compound, space group, case, theory, remark, result
"hydroxylated monoclinic HfO2(-111) with 2.3 terminal OH, 2.3 bridging OH and 2.3 H2O per nm², with H2S adsorbed", -, "coverage 0.76 per nm², reacted: split into SH (on Hf) and H (on O), 1 S-H bond opened", RPBE-D3//r²SCAN+rVV10, not checked against measurements; other products may be lower, "adsorption energy with surface reaction, referenced to the gas-phase molecule (exothermic negative) -0.53 eV"
amorphous oxide with a metal composition of In:Ga:Zn = 2:2:1, -, "Zn atom (bonded to 4 O at 1.91 to 2.08 Å) (the highest in coupling of 3 such), pristine, quenched model 1", r²SCAN, such values missed their lab check; a learned potential made the glass, C_Q(⁶⁷Zn) 26.2 MHz; EFG tensor asymmetry 0.68
bare Ru(0001) slab, -, "dichlorobis(cyclopentadienyl)hafnium adsorbed on a full inhibitor layer of butanethiol (bound by BuSH → C4H9S* + ½ H2; 5.7 per nm²), less one molecule per cell,, supercell area of 1.57 nm²", transition-state theory on r²SCAN+rVV10, not checked against measurements; with estimated vibrations, Arrhenius activation energy for molecular desorption (250 °C) 0.50 eV; log10 of the desorption prefactor of the molecularly adsorbed species in s⁻¹ at 250 °C 17.6; log10 of the rate coefficient for molecular desorption in s⁻¹ at 150 °C 11.7; log10 of the rate coefficient for molecular desorption in s⁻¹ at 250 °C 12.9
a free-standing (001) film of 6 cation layers cut from brookite (Pbca) TiO2, -, "indexed on a 9.2 × 5.4 × 5.1 Å cell, with 2 × (O added as a peroxide) on each face per 50 Å² cell", r²SCAN on r²SCAN+rVV10 geometries, not checked against measurements; these methods wrongly put other TiO2 phases below rutile, "ΔE vs. bulk rutile (P42/mnm) + free O2 at 0 K 357.7 meV per cation; E_rel of the parent bulk (ref. bulk rutile, P42/mnm) -28.7 meV per cation"
single gas-phase pair of neutral Sc and Nb atoms, -, "zero of energy at infinitely separated atoms, lowest electronic state obtained", scalar-relativistic LDA, not checked against measurements, potential energy of interaction with the atoms 2 Å apart -3.650 eV
wurtzite-structure AlN with 16.7% of its cation sites occupied by Y, -, "(0001) layer under equibiaxial strain of +1%, one Al40Y8N48 special quasi-random cell, domain-wall-free polarity inversion through the h-BN-like layered structure", HSE06 on r²SCAN+rVV10 geometries, not checked against measurements, polarisation switching barrier 328.8 meV per formula unit
Ge in place of one Si atom 4.4 Å below the Si-terminated tetragonal MoSi2(112) surface, -, -, r²SCAN+rVV10 on rescaled rev-vdW-DF2 geometries, the same calculation in rev-vdW-DF2 missed its lab check on pure metals, Ge-for-Si substitution energy vs. solid germanium and silicon 0.61 eV
intermetallic Ir3Ta, Pm-3m, "glide on (111) with slip vector 1/2[1-10], interlayer distance across the slip plane: 2.25 Å", PBEsol on r²SCAN geometries, not checked against measurements, "γ_usf, relaxed parallel as well as perpendicular to the slip plane 1450 mJ/m²"
"N-doped amorphous Ga-Zn-O (one N_O, Ga:Zn = 1:5)", -, -, DD-PBE0, "a learned potential made the glass; not checked against measurements, and a related check on crystals missed; a single hole may be bound too weakly", standard deviation over sites of the effective correlation energy U 0.55 eV
Si-terminated C54-TiSi2(111) with one Ti atom 4.7 Å below the surface replaced by Hf, -, "crystal axes a, b, c in order of increasing length", rev-vdW-DF2, this method missed its lab check on pure metals; the clean surface is partly reconstructed, Hf-for-Ti substitution energy vs. solid hafnium and titanium 0.34 eV
unmodified cobalt (0001), -, "ordered monolayer of the phosphonic acid C12H27O3P (R-PO(OH)2 → RPO3* + H2, R = dodecyl), molecular coverage 3.81 nm⁻², 1 per periodic cell", BEEF-vdW on rev-vdW-DF2 geometries, not checked against measurements, reaction energy per molecule relative to the uncoated surface and gas-phase molecules (negative = favorable) -1.24 eV; work function Φ of the uncoated substrate 5.14 eV
amorphous oxide with a metal composition of In:Ga:Zn = 1:4:1, -, "O atom (bonded to 2 Ga and 2 Zn at 1.93 to 2.10 Å), pristine, quenched model 2", r²SCAN with semicore states, such values missed their lab check; a learned potential made the glass, ¹⁷O quadrupolar coupling constant C_Q -2.66 MHz
splitting of chemisorbed HN(CH3)2 into adsorbed N(CH3)2 and a hydrogen adatom on Al-terminated RuAl(100), -, -, rev-vdW-DF2, not checked against measurements, "reaction energy relative to isolated adsorbed species, without coadsorbate interactions -0.11 eV"
aluminum oxide Al2O3, R-3c, "corundum-type, uniaxial strain ⊥ (0001), laterally clamped", r²SCAN, past the first instability in r2SCAN, Al-O bond length (most elongated bond of this type) under a tensile strain of 15% 2.115 Å; Al-O bond length (most elongated bond of this type) under a tensile strain of 18% 2.186 Å; Al-O bond length (most elongated bond of this type) under a tensile strain of 21% 2.290 Å
"clean (010) face of orthorhombic NiSi (Pnma, shortest axis b)", -, "surface Ni atom (bonded to 5 Si, and to Cl of the adsorbate; level with the adsorbate-free surface's top heavy atom) beside reacted MoCl5 (split into Cl4Mo (on Ni and Si) and Cl (on Si)), surface coverage 0.89 nm⁻²", r²SCAN ΔSCF on r²SCAN+rVV10 geometries, "its lab check passed, but had no case like this; the thin slab distorts; the surface is metastable, as it has a lower form; its calibration, in a metal, may not carry over; other products may be lower", Ni 2p3/2 XPS peak position on a Fermi-referenced binding-energy scale calibrated with one measured line 852.52 eV
dissociative electron attachment to gas-phase (CF3)2CHOH yielding H⁻ and CF3CH(O)CF3, -, parent molecule: hexafluoroisopropanol, ωB97M-V//ωB97X-D3(BJ), not checked against measurements, thermochemical reaction threshold ΔE(0 K) 3.86 eV
CaZrO3 with the perovskite structure, -, "(001) epitaxial film at a biaxial misfit strain of -2%, P21/m phase, pseudocubic axes chosen so that a ≤ b", DFT-LDA, not checked against measurements, "lattice constant a 3.875 Å; unit cell parameter b 3.875 Å; lattice constant c 4.016 Å; cell volume divided by the number of formula units 60.28 Å3; ⟨B–X–B⟩ angle (B = octahedral cation, X = bridging anion) 143.1 deg; max. cell-angle deviation from 90° 2.1 deg"
carbon-doped oxide (SiCOH) with two CH3 for every three Si (amorphous Si27C18O45H54 model), -, "reaction Si-CH3 + CH3OH → Si-OCH3 + CH4 of one molecule with one Si-CH3 bond, cleavage product of one typical scissile bond (1.85 Å), from attack at Si bearing 3 O and 1 C, leaving-group C attached to 3 H and 1 Si at 111°, 111° and 111° to the original bond", r²SCAN+rVV10, the glass is a bond-switching model, Bader charge on Si at the site of attack 3.26 e; net Bader charge on the reacting molecule's O -1.41 e
single gas-phase pair of neutral N and Ag atoms, -, "lowest-lying state found, central collision (b = 0), energy in the centre-of-mass frame", scalar-relativistic CCSD(T), not checked against measurements, distance of closest approach at 1000 eV 0.4358 Å; distance of closest approach at 3000 eV 0.2814 Å
HfO2 in the orthorhombic Pbcn structure with 3.12% In and 3.12% Nb substitution on the cation sublattice, -, "stress-free, Hf30InNbO64 SQS supercell, one configuration", GGA-PBEsol, not checked against measurements, shortest pseudocubic lattice parameter 4.902 Å; intermediate pseudocubic lattice parameter 5.199 Å; long-axis lattice parameter of the pseudocubic cell 5.719 Å
densified amorphous SiO2, -, "one NO molecule, at one cell's lowest site, centred 2.82 Å from the nearest atom of the undisturbed glass, closest contact N to O 2.65 Å", rev-vdW-DF2 on r²SCAN+rVV10 geometries, not checked against measurements; the glass is a bond-switching model; the search can miss sites where the gas takes an electron or reacts, "gas insertion energy E_ins (w.r.t. the free gas, negative for binding) -0.09 eV"
aqueous [WO2Cl(OH)(H2O)2], -, "distorted octahedral, singlet", ωB97M-V/SMD//B3LYP-D4 with no outer waters, -, W partial atomic charge (IAO) 1.95 e; Cl ligand charge (IAO) -0.51 e; average intrinsic atomic orbital (IAO) charge per coordinated water molecule 0.15 e; mean IAO partial charge per oxo oxygen -0.67 e; hydroxo ligand charge q(OH) from IAO population analysis -0.39 e; intrinsic atomic orbital (IAO) charge of the most positive hydrogen 0.441 e
clean NiAl(110) surface after uptake of 17.3 Cl atoms/nm², -, cell area 0.92 nm², r²SCAN+rVV10, "a rebuilt layer, which a real surface needn't reach", "Q_Bader (mean, before modification) of surface Ni that ends up bonded to 1 added Cl -1.81 e; Q_Bader (mean, after modification) of surface Ni bonded to 1 added Cl -1.34 e; starting mean length of the surviving Ni–Al back bonds at surface Ni to which 1 added Cl will be bonded 2.440 Å; final mean length of surviving Ni–Al back bonds at surface Ni coordinated by 1 added Cl 2.419 Å"
lanthanum rhodium silicide LaRh2Si2, I4/mmm, r2SCAN-relaxed structure, HSE, -, Fermi velocity averaged over the Fermi surface 7.21 ×10⁵ m/s